Computed values

the reaction MoBr4* + SiCl3* → MoBr3* + SiBrCl3* on Si-terminated Mo5Si3(110)
functional: r²SCAN+rVV10//rev-vdW-DF2
remark: this method puts whole depositions too far uphill
reaction energy (each species adsorbed separately): -0.55 eV

periclase (MgO), H interstitial neighboring a Ti-for-Mg substitution, charge 0, spin 1/2, about Cs symmetry, nucleus: O with 5 Mg at 2.11 to 2.12 Å and 1 Ti at 2.18 Å, 2.18 Å from the atom with the most spin
functional: r²SCAN on HSE06 geometries
quadrupole coupling eQVzz/h of ¹⁷O: -0.65 MHz
net spin on the atom (in its Voronoi cell): 0.021 electrons

reaction Ru(hfac)2(CO)2* → Ru(CF3C(O)CC(CF3)O)(hfac)(CO)2* + H* on Ru(0001) precovered with 3.8 NH per nm², 1.59 nm² cell, hfac: hexafluoroacetylacetonate
functional: rev-vdW-DF2
remark: this method missed its lab check on clean surfaces' barriers; any barrier to entering the layer is left out
energy of the transition state relative to the gas-phase reactant: -1.89 eV

the reaction Rh(C2H4)2(Cp)* + O* → Rh(C2H4)2* + cyclo[CH(O)CHCHCHCH]* on Rh(100)
functional: optB88-vdW//rev-vdW-DF2
remark: this method puts whole depositions too far uphill; an adsorbate's ring lies on the surface, and has nearly left its metal
reaction energy (each species adsorbed separately): -0.54 eV

an O vacancy near the interface of monoclinic ZrO2(001) on amorphous SiO2, 1.9 Å into the amorphous SiO2 from interface 2, at a site bonded to 2 Si
functional: r2SCAN
remark: one site in one model; not converged with the cell's size; the same calculation in HSE06 missed its lab check
transition level above valence band of monoclinic ZrO2 (+2/0): 2.01 eV

otherwise H-covered Ge(110), band of the bend of GeH bonded to three Ge (4 modes per cell) at the reacting site after the step B2H6(g) → BH3* + BH3(g) (at two bonded surface atoms (bare Ge and bare Ge)), 1.4 nm² cell
functional: rev-vdW-DF2
remark: not checked against measurements; the product may have lower forms
infrared intensity (per cell, field normal to the surface): 2.2 km/mol

cleavage of the Si–O bond by aqueous HF<sub>2</sub>⁻ in the SiF<sub>3</sub>-OSi(OH)F<sub>2</sub> cluster model of SiO<sub>2</sub>, 3 further explicit waters, etchant at 1 mol/L, an alternative to the lowest path found, associative path
functional: LC-ωPBE-D3(BJ)/SMD//B3LYP-D4
remark: this method missed its lab check; rough, as a constrained structure stands in for a saddle
Gibbs energy barrier at 25 °C (largest rise from the reactants or any minimum reached first): 38.7 kJ/mol

non-crystalline In–Ga–Zn oxide with [In]:[Ga]:[Zn] = 2:1:1, Ga atom (bonded to 5 O at 1.88 to 2.16 Å), defect-free, quenched sample 8
functional: HSE06 on r²SCAN geometries
remark: such values missed their lab check; a learned potential made the glass
quadrupole coupling C_Q of ⁷¹Ga: 11.6 MHz

amorphous ternary oxide containing gallium and zinc in a mole ratio of 1 to 1, O atom (neighbours Ga at 1.87 Å (which has 4 O), Zn at 1.97 Å (4 O), Zn at 2.05 Å (4 O), Zn at 2.07 Å (4 O)), defect-free, quenched sample 7, 1 eV broadening, energy scale calibrated to ZnO's measured peak
functional: LAK with a full core hole on r²SCAN geometries
remark: not checked against measurements; a learned potential made the glass
peak cross-section of the O K-edge absorption (the only peak): 1.23 Mb

zinc-blende GaP [F-43m], missing Ga atom neighboring a Si-for-Ga substitution, charge 0, Cs symmetry, local vibrational mode: the 3rd highest of 4
functional: HSE06 at r²SCAN's lattice
remark: the ground state's spin is unsure
harmonic wavenumber (64-site cell, one k-point): 450 cm-1

H-terminated Si(100)-(2×1), one H per dimer atom, etch step I(g) → I (on its neighbour Si and a further Si), with the surface's Si-Si parted (the first reaction of I• near the Si-Si back bond of (*Si)2(*SiH)SiI), 1.18 nm² cell
functional: r²SCAN+rVV10
remark: the saddle may be that of another motion; without the halogen atom's spin-orbit coupling
zero-point correction to the transition-state energy (relative to the separated reactants): -0.01 eV

β-Ga<sub>2</sub>O<sub>3</sub> [C2/m], Mg-for-Ga substitution neighboring an Al-for-Ga substitution, charge +1, spin 1, on the Ga site with 6 O at a mean 2.00 Å and the Ga site with 6 O at a mean 2.00 Å, about C1 symmetry, nucleus: Mg with 6 O at 1.96 to 2.16 Å, part of the defect, 2.14 Å from the atom with the most spin
functional: DD-PBE0 on HSE06 geometries
quadrupole coupling eQVzz/h of ²⁵Mg: -10.4 MHz
net spin on the atom (in its Voronoi cell): -0.007 electrons

amorphous ternary oxide containing gallium and zinc in a mole ratio of 5 to 1, O vacancy holding one H (charge 0; as H on metal; the missing O was bonded to 2 Ga and 1 Zn; nearest metals Ga at 1.6 Å, Ga at 1.9 Å, Zn at 2.3 Å, Ga at 3.0 Å and Ga at 3.3 Å)
functional: HSE06 on r²SCAN geometries
remark: not checked against measurements; a learned potential made the glass; this form is never the stable one in HSE06
standard deviation of the whole ESR pattern from In, Ga and H hyperfine splittings: 61.8 mT
standard deviation of the whole ESR pattern from In, Ga and H hyperfine splittings (without the nucleus that adds most): 23.9 mT
participation ratio of the spin (as a share of a cell of about 170 atoms): 0.045

Ta-terminated (0001) face of θ-TaN, ordered monolayer of the thiol C12H26S (R-SH → RS* + ½ H2, R = dodecyl), 4.48 molecules per nm², 1 per cell
functional: rev-vdW-DF2
remark: this kind of calculation missed its lab check
monolayer thickness (from the uncoated surface's top atom to the molecules', not counting H): 13.6 Å

hydroxylated α-Al2O3(0001), with 15.3 bridging OH per nm², reaction O-H* + Cu(acac)2 → O-Cu(acac)* + Hacac (first ligand exchange), 1.37 nm² cell
functional: r²SCAN+rVV10
remark: the saddle may be that of another motion
zero-point correction to the activation barrier (from the adsorbed state): -0.03 eV
zero-point correction to the transition-state energy (relative to the separated reactants): -0.03 eV

amorphous HfO<sub>2</sub> with an unpassivated surface, ligand transfer O* + BF3 → O-BF2* + F*, which hands F to a top Hf atom (originally bonded to 5 O), 1.19 nm² cell
functional: RPBE//r²SCAN+rVV10
remark: not checked against measurements; a ligand has nearly transferred in the adsorbed state; one patch of a glass that a learned potential made
adsorption energy before reaction (negative if bound): -1.29 eV

4H-SiC [P6<sub>3</sub>mc], Na-for-C substitution, 4H polytype, hexagonal (h) C site, charge +2, 1 unpaired electron, Na relaxed off the site, like an interstitial beside a vacancy
functional: HSE06
remark: from a small supercell, whose images affect the defect strongly; rough, as a distortion around the defect is nearly unstable
on-site force constant of Na (softest direction): 3.4 eV/Å²
on-site force constant of Na (intermediate direction): 9.7 eV/Å²
on-site force constant of Na (stiffest direction): 15.6 eV/Å²

adsorbate-free AlAs(001)-c(4×4)β, reaction SiH4(g) → SiH3* + H* (dissociative adsorption) at the two atoms of one dimer (bare As and bare As), the dimer is the middle one of its block, 1.28 nm² cell
functional: HSE06-D3(BJ)//r²SCAN+rVV10
remark: its k-points omit Γ, so the gap may be too wide
calculated gap of the thin slab with its surface states (before the step): 1.63 eV
highest occupied level of the slab (before the step, relative to vacuum): -5.55 eV
lowest unoccupied level of the slab (before the step, relative to vacuum): -3.92 eV
calculated gap of the thin slab with its surface states (at the transition state): 1.52 eV

amorphous ternary oxide containing gallium and zinc in a mole ratio of 1 to 2, Zn atom (bonded to 4 O; 3.98 Å from the defect) at an O vacancy (charge +2; the missing O was bonded to 1 Ga and 2 Zn; nearest metals Zn at 1.8 Å, Ga at 1.9 Å, Zn at 2.2 Å, Ga at 3.1 Å and Zn at 3.4 Å)
functional: HSE06 on r²SCAN geometries
remark: such values missed their lab check; a learned potential made the glass; includes a lasting rearrangement of the glass
quadrupole coupling C_Q of ⁶⁷Zn: -14.0 MHz

strontium- and tantalum-codoped Hf<sub>0.5</sub>Zr<sub>0.5</sub>O<sub>2</sub>, space group Pbcn (No. 60), cation-site fractions 3.12% Sr and 6.25% Ta, stress-free, one quasi-random Zr15Hf14Ta2SrO64 cell
functional: r²SCAN+rVV10
effective coordination number of Sr: 6.0
mean bond length of Sr: 2.385 Å
effective coordination number of O: 2.8
mean bond length of O: 2.082 Å

aqueous Si–Si hydrolysis of the silicon model cluster Si(SiH<sub>3</sub>)(OH)<sub>2</sub>–SiH<sub>3</sub>, 2 further explicit waters, in pure water, direct path with no adduct
functional: r²SCAN-D4/SMD//B3LYP-D4
remark: this method missed its lab check
Gibbs energy of the reactant complex relative to the separated reactants (25 °C): 3.0 kJ/mol
Gibbs energy of the first transition state relative to the separated reactants (Si-O forms and Si-Si breaks, 25 °C): 89.1 kJ/mol
Gibbs energy of the intermediate relative to the separated reactants (with the bond broken and a new group on the center, 25 °C): 75.2 kJ/mol
Gibbs energy of the second transition state relative to the separated reactants (H transfer, 25 °C): 73.1 kJ/mol
Gibbs energy of the product complex relative to the separated reactants (25 °C): -95.5 kJ/mol

H interstitial in an amorphous In-Sn mixed oxide (In:Sn = 5:1 by moles of metal), 155-atom sample no. 2, Fermi level at the conduction band minimum, against ½H2
functional: HSE06 (relaxed in HSE06)
remark: a learned potential made the glass; the activation energy is too high, to judge by measurements on In-Ga-Zn oxides
lowest formation energy plus long-range migration barrier (charge +1): -0.37 eV

amorphous In-Zn oxide (In:Zn = 2:1), O atom (of a hydroxyl; neighbours Zn at 2.12 Å (which has 4 O), In at 2.13 Å (5 O), In at 2.25 Å (6 O); H at 1.023 Å; 1.02 Å from the defect) at interstitial H (charge +1; as a hydroxyl; nearest metals In at 2.6 Å, In at 2.7 Å, In at 2.7 Å, Zn at 2.8 Å and In at 2.9 Å), 1 eV broadening, energy scale calibrated to ZnO's measured peak
functional: r²SCAN with half a core hole
remark: not checked against measurements; a learned potential made the glass; includes a lasting rearrangement of the glass
peak cross-section of the O K-edge absorption (1st of 2 peaks): 0.94 Mb
peak cross-section of the O K-edge absorption (2nd of 2 peaks): 1.20 Mb

non-crystalline In–Ga–Zn oxide with [In]:[Ga]:[Zn] = 1:2:1, Ga atom (bonded to 4 O; 2.89 Å from the defect) at interstitial H (charge +1; as a hydroxyl; nearest metals Ga at 2.4 Å, Ga at 2.8 Å, Ga at 2.8 Å, Zn at 2.8 Å and Ga at 2.9 Å)
functional: HSE06 on r²SCAN geometries
remark: such values missed their lab check; a learned potential made the glass; includes a lasting rearrangement of the glass; the sign means little, as η is near 1
quadrupole coupling C_Q of ⁷¹Ga: -23.5 MHz